First-principles data

| Formula | Symmetry | Theory | Average volume per atom [Å³/atom] |
|---|---|---|---|
| InHfSc2C | P4/mmm | MACE-MPA-0 (machine-learned potential) | 18.5 |